MACE-MPA-0 (machine-learned potential) gives Ca<sub>3</sub>Ag in P-6m2 an E<sub>form</sub> of -0.1 eV per atom.
BLYP gives Ti2IrSi2 in P4/mbm a theoretical band gap of 0.0 eV.
r2SCAN+rVV10 gives Rh<sub>2</sub>LiSi<sub>2</sub> in P4/mbm an electronic density of states near the Fermi level (within about 0.2 eV) of 0.213 states/eV per atom.
vdW-DF2 predicts that ScAl<sub>3</sub>N<sub>4</sub> in P3m1 (+1% biaxial strain in (0001), no Poisson relaxation) has a total energy per atom referenced to zero strain of 2.777 meV atom⁻¹ and an average in-plane stress (σ<sub>xx</sub> + σ<sub>yy</sub>)/2 (tensile > 0) of 3.825 GPa.
DFT (r2SCAN) predicts that Na2HgSe2 in I4/mmm (-0.8% biaxial strain in the (001) plane) has a cell length a of 4.209 Å, a lattice parameter c of 16.39 Å, a crystallographic density D<sub>x</sub> of 4.626 g/cc, a mean NN distance of 2.655 Å, a distance from sodium to the closest atom in its first coordination shell of 2.990 Å and a distance from Na to its farthest first-shell neighbor of 3.044 Å.
LDA (VWN) predicts that Ti3TaIn2 in P4/mmm (at 5 GPa) has an electronic density of states near the Fermi level (within about 0.2 eV) of 0.712 states/eV per atom.
DFT (LDA) predicts that CuAgAl2C2O2Cl8 in P1 (remark: doubtful) has a direction-averaged hole mass m<sub>h</sub> (harmonic mean) of 6.346 m_0.
DFT (r2SCAN) predicts that CdCo<sub>2</sub>P<sub>2</sub> in I4/mmm (+0.75% biaxial strain parallel to (100)) has a V/N of 13 A^3/atom.
hybrid DFT (HSE06) predicts that Rb<sub>2</sub>GeF<sub>2</sub>Cl<sub>4</sub> in C2/m has an E<sub>form</sub> of -1.9 eV per atom.
DFT (LDA) gives SnGe<sub>2</sub>Sb<sub>2</sub>Te<sub>6</sub> in R3m (at 4 GPa) an electronic density of states near the Fermi level (within about 0.4 eV) of 0.285 states/eV per atom.
hybrid DFT (HSE06) gives Al<sub>5</sub>AsSb<sub>4</sub> in R3m (+1% uniaxial deformation along [1-100]) a V/N of 28 A^3/atom.
DFT-PBEsol predicts that V6Mo3Mn2Cr in Cmmm has a Mn–neighbour distance averaged over the 8 closest atoms of 2.516 Å.
PBEsol+DMFT gives Cu<sub>4</sub>S<sub>3</sub>O in I-42m a largest persistent d-electron local moment in the paramagnet of 0.032 μ_B, a maximum instantaneous local moment of a d shell of 0.535 μ_B and a quasiparticle mass enhancement factor m*/m<sub>b</sub> of 1.039.
PET-MAD-S 1.6 (machine-learned potential) predicts that Fe2GaV in Fm-3m (-2.25% biaxial strain in the (001) plane) has a V/N of 11 A^3/atom.
DFT (LDA) predicts that CoAgGaSe<sub>2</sub>S in P1 (remark: not the ground state) has a magnetization M of 0.5 Bohr magnetons per atom.
vdW-DF gives Ca2MgNAs in P4/mmm a V/N of 20 A^3/atom.